Simulation summary

With r2SCAN, we obtain for GaCo4Mn2 (space group Immm) a heat of formation of -0.18 eV atom⁻¹.
With r2SCAN, we obtain for K3Na2Sr3Nb4Mo4O24 (space group P-43m) a density of 5.21 g cm⁻³, an energy relative to the most stable decomposition products of 22 meV per atom, a cohesive energy of the solid of 5.81 eV atom⁻¹ and a D(E_F) of 0.16 per eV per atom.